[PBEsol on r²SCAN geometries] Zr (P6_3/mmc), Se substituting for Zr at the I2 intrinsic stacking fault on (0001) (remark: not checked against measurements): segregation energy at the site closest to the fault plane (negative = bound) = -0.459 eV
[optB88-vdW//rev-vdW-DF2] CHNH2 on the mixed nickel/silicon-terminated NiSi (111) surface (remark: the same calculation in rev-vdW-DF2 missed its lab check): formation energy referenced to gas-phase CH4, NH3 and H2 = 0.44 eV
[transition-state theory on rev-vdW-DF2//r²SCAN+rVV10] a-Al2O3 with an OH site density of 7.2 sites/nm², reaction O-H* + MoO2Cl2 → O-MoO2Cl* + HCl at a full inhibitor layer of HCOOH (bound by HCOOH + OH* → CHO2* + H2O; 4.5 per nm²), less one molecule per cell,, surface cell area 1.11 nm², p = 10 Pa (remark: not checked against measurements; one patch of a glass that a learned potential made; the slab has a lower form; with estimated vibrations): activation energy from the local Arrhenius slope for gaseous product desorption at 400 °C = 0.31 eV, log10 of the desorption rate constant of the gaseous product in s⁻¹ at 400 °C = 12.8
[scalar-relativistic r²SCAN] isolated H⁰–Bi⁰ atom pair, lowest-energy spin-unrestricted solution found: expectation value of the S² operator with the atoms 0.3 Å apart = 2.01, expectation value of the S² operator with the atoms 0.35 Å apart = 2.01, expectation value of the S² operator with the atoms 0.4 Å apart = 2.01, expectation value of the S² operator with the atoms 0.45 Å apart = 2.01, expectation value of the S² operator with the atoms 0.5 Å apart = 2.01, expectation value of the S² operator with the atoms 0.6 Å apart = 2.01
[rev-vdW-DF2] 3-layer MoS2 nanosheet with AbA BaB AbA interlayer registry, stacking notation starts at the bottom, capitals mark anions (remark: not checked against measurements): separation of the closest atomic planes of layers 1 and 2 (numbered bottom to top) = 3.045 Å, separation of the closest atomic planes of layers 2 and 3 (numbered bottom to top) = 3.045 Å
[optB88-vdW//r²SCAN+rVV10] a-InGaZnO4 with an OH site density of 6.9 sites/nm², inhibitor layer of (dimethylamino)trimethylsilane (bound by SiMe3(NMe2) + H* → SiC3H9* + C2H7N), supercell area of 1.16 nm² (remark: r2SCAN+rVV10 missed its lab check on layers' densities and losses; one patch of a glass that a learned potential made; the slab has a lower form): ΔE per molecule added, θ = 0 → 0.9 nm⁻² = -1.11 eV, ΔE per molecule added, θ = 0.9 → 1.7 nm⁻² = -1.04 eV, ΔE per molecule added, θ = 1.7 → 2.6 nm⁻² = -1.06 eV, ΔE per molecule added, θ = 2.6 → 3.4 nm⁻² = -0.59 eV, ΔE per molecule added, θ = 3.4 → 4.3 nm⁻² = 0.54 eV
[r²SCAN-D4//ωB97X-D3(BJ)] gas-phase dissociative ionization e⁻ + HfCpMe → HfCp⁺ + CH3 + 2 e⁻ (remark: not checked against measurements; a ground state's spin is unsure): thermochemical threshold at 0 K = 8.90 eV
[r2SCAN] indium vacancy with 2 incorporated hydrogen atoms near the interface of amorphous Al2O3 on amorphous In3GaZn2O8, distance from interface 1 into the amorphous In3GaZn2O8: 2.3 Å (remark: one site in one model; this method missed its lab check): bond length O-H (q = +1) = 0.984 Å, harmonic O–H stretching wavenumber in charge state +1 = 3364 cm⁻¹, fundamental O-H stretch frequency (anharmonic), charge state +1 = 3076 cm⁻¹, harmonic O–deuterium stretch wavenumber, q = +1 = 2449 cm⁻¹, anharmonic ν(O-D), q = +1 = 2298 cm⁻¹
[binary-encounter-Bethe (BEB) theory on Hartree-Fock orbitals with an ωB97M-V threshold] gaseous Si(NMe2)3(OH), name: tris(dimethylamino)(hydroxy)silane (remark: not checked against measurements): total electron ionization cross section at 70 eV = 27.1 Å², total electron ionization cross section at 100 eV = 26.7 Å², total electron ionization cross section at 200 eV = 21.5 Å², total electron ionization cross section at 500 eV = 12.7 Å², total electron ionization cross section at 1000 eV = 7.73 Å²
[harmonic transition-state theory on optB88-vdW//rev-vdW-DF2] SiCl2F2_ads → SiClF2_ads + Cl_ads step on the Ru/Si-terminated surface of CsCl-type RuSi(110) (remark: the same calculation in rev-vdW-DF2 missed its lab check on barriers): log10 of the rate constant of the forward reaction in s⁻¹ at 200 °C = 4.1, log10 of the rate constant of the forward reaction in s⁻¹ at 300 °C = 5.4, log10 of the rate constant of the forward reaction in s⁻¹ at 400 °C = 6.3, log10 kb (s⁻¹ per site, unit coverages) at 300 °C = -1.9, base-10 logarithm of the reactive sticking coefficient at 300 °C = -7.3
[B3LYP-D4/C-PCM with no outer waters] triply charged cation [Fe(C3H3NS)(H2O)5]³⁺ in water, octahedral, sextet, ligand bound by 1 ring N; ligand, in any protonation state: thiazole: harmonic frequency of the highest-energy normal mode = 3797 cm⁻¹
[optB88-vdW//rev-vdW-DF2] reaction Rh(CH2CHCH2)3(g) + 3/2 Al(CH3)2Cl(g) → RhAl(s) + 1/2 AlCl3(g) + 3 CH3CHCH2(g) + 3/2 C2H2(g) + 3/2 H2(g) (remark: this method missed its lab check, putting depositions too far uphill): reaction energy (electronic) = 1.00 eV, ΔG_rxn (200 °C, each gas at 1 bar) = -1.99 eV, ΔG_rxn (300 °C, each gas at 1 bar) = -2.54 eV, ΔG_rxn (400 °C, each gas at 1 bar) = -3.08 eV
[transition-state theory on r²SCAN+rVV10] clean W(110), MoCl5 adsorbed, supercell area of 1.13 nm² (remark: a lower, reacted state exists): Arrhenius activation energy for molecular desorption (250 °C) = 6.68 eV, log10 of the prefactor of molecular desorption in s⁻¹ at 250 °C = 18.2, decadic logarithm of the molecular desorption rate constant in s⁻¹ at 150 °C = -61.3, decadic logarithm of the molecular desorption rate constant in s⁻¹ at 250 °C = -46.1, decadic logarithm of the molecular desorption rate constant in s⁻¹ at 350 °C = -35.8, decadic logarithm of the molecular desorption rate constant in s⁻¹ at 450 °C = -28.4
[r²SCAN with HSE06 band edges] ordered PbZr0.5Ti0.5O3 (R3m), hafnium atom occupying a lead lattice site (Hf_Pb), 3a site, 9-fold coordinated by O, average neighbour distance 2.77 Å, at the chemical potentials giving the lowest formation energy, μ_Hf = -6.42 eV and μ_Pb = 0 eV referenced to the elements (remark: a lower state may be missing; not checked against measurements): energy of formation for net charge +2 with the electron chemical potential at the VBM = -2.13 eV, ΔHf (EF = E_VBM + Eg/2) = 1.75 eV
[optB88-vdW//rev-vdW-DF2] CF3C(O)CC(CF3)O(ads) → CC(CF3)O(ads) + CF3CO(ads) on Rh(111) (remark: not checked against measurements): energy of reaction with all species adsorbed separately = -0.15 eV
[rev-vdW-DF2] Si(100)-(2×1), with one H on each dimer atom, band of the symmetric C-H stretch of CH2 bonded to two C (mixed with the symmetric C-H stretch of CH2 bonded to C and Si; one mode per cell) at the reacting site after the step Si-H* + Si(nPr)Cl3 → Si-Si(nPr)Cl2* + HCl, 1.2 nm² cell (remark: not checked against measurements; the product may have lower forms): infrared intensity I⊥ (per cell, field perpendicular to the surface plane) = 3.3 km/mol
[LDA] monoclinic (P21/c) ZrO2 with Al on 6.25% of the cation sites, compensating vacancies on 1.56% of the O sites and uncompensated vacancies on 3.12% of the O sites, stress-free, one quasi-random Zr30Al2O61 cell (remark: not checked against measurements): energy relative to the polar o-phase (Pca2_1) = 2.0 meV per formula unit
[ωB97M-V//ωB97X-D3(BJ)] the gas-phase ion-pair formation e⁻ + CoFCl2 → CoFCl⁺ + Cl⁻ + e⁻ (remark: not checked against measurements): thermochemical threshold at 0 K = 9.14 eV
[rev-vdW-DF2] Mo(PhEt)2 adsorbed on Mo(110) precovered with 4.6 O per nm², 1.75 nm² cell, PhEt: ethylbenzene: sum of net atomic Bader charges over the adsorbate = -0.42 e, ΔΦ (after minus before adsorption) = -1.19 eV, maximum harmonic vibrational wavenumber of the adsorbate = 3094 cm⁻¹
[HSE06] an O vacancy with added F near the interface of amorphous SiO2 on amorphous InGaZnO4 (model 2), 1.8 Å into the amorphous SiO2 from interface 2 (remark: one site in one model; not checked against measurements): binding energy Eb referenced to an isolated F atom, positive for a bound state, with the defect charge unchanged at +1 = 6.79 eV, binding energy with respect to atomic F (positive = exothermic binding) at EF = EV of amorphous InGaZnO4 = 3.40 eV, E_bind of F (isolated-atom reference, positive = stable against loss of the atom), EF at mid-gap of amorphous InGaZnO4 = 4.71 eV, energy gain on capture of a free F atom (positive if bound), Fermi level at the a-InGaZnO4 conduction band minimum = 6.03 eV
[transition-state theory on HSE06-D3(BJ)//r²SCAN+rVV10 (no better than guessing on published processes)] hydrogen-terminated silicon (100) (2×1, one hydrogen per dimer atom) compared to amorphous SiO2 with 4.1 OH groups per square nanometer, initial uptake of tricarbonyl(trimethylenemethane)ruthenium with no inhibitor, precursor pressure of 10 Pa (remark: r2SCAN+rVV10 missed its lab check on sticking probabilities; first steps on ideal surfaces, not a film's selectivity; one patch of a glass that a learned potential made; the reference surface relaxed to a lower form; the slab has a lower form; this approach missed its lab check on selectivity; uptake on H-terminated Si is rough): log10 of the uptake rate on hydrogen-terminated silicon relative to SiO2 at 150 °C = -9.4
[DD-r²SCAN] monoclinic HfO2 (P21/c), Pd on Hf's site, net spin 1 μB at charge -1 and 0 μB at charge -2, in a metastable form at charge -1 (remark: a lower electronic state was found; such values missed their lab check): vertical emission energy for radiative electron capture at charge state -1 = 2.35 eV, vertical photoionization energy for electron emission from charge state -2 = 5.16 eV
[DD-RSH-CAM] trigonal Te (P3121), interstitial B (remark: this charge state isn't settled): r_min(B–Te), charge state q = +3 = 2.21 Å, r_min(B–Te), charge state q = +1 = 2.19 Å, r_min(B–Te), charge state q = 0 = 2.20 Å, r_min(B–Te), charge state q = -1 = 2.22 Å
[ωB97X-D3(BJ)] vapor-phase CH3OH addition to RuO4 producing RuO2(OHCH2O)(OH): q(Ru) (Hirshfeld, reactant 1) = 1.07 e, length of the hydrogen–carbon bond that reacts in the second reactant = 1.10 Å, H-C Mayer BO (reacting bond, reactant 2) = 0.99